Computed values

HSE06 ΔSCF on r²SCAN geometries predicts that an O atom (neighbours Ga at 1.85 Å (which has 4 O), Zn at 2.00 Å (4 O), In at 2.11 Å (5 O)) in underdense amorphous InGaZnO4 of density 4.75 g/cm³ (undefected host, quenched structure no. 1) (remark: not checked against measurements; a learned potential made the glass) has an O 1s core-level shift (CLS) from the mean O binding energy in the pristine film of -0.12 eV.
r²SCAN ΔSCF gives an arsenic–germanium defect pair (AsSi–GeSi) in α-quartz SiO2 (charge -1, atom: O with 1 Ge at 1.72 Å and 1 As at 1.82 Å, 1.7 Å from the defect) (remark: such values missed their lab check) a ΔEB(O 1s) relative to the perfect crystal of -2.05 eV, an O 1s initial-state CLS vs. defect-free bulk of -0.99 eV and a core-hole screening component of the oxygen 1s XPS chemical shift vs. the defect-free crystal of -1.06 eV.